DFT results

DFT-LDA run on V₇Cu [Im3̄m, cubic] finished: volume = 12.3 Å³/atom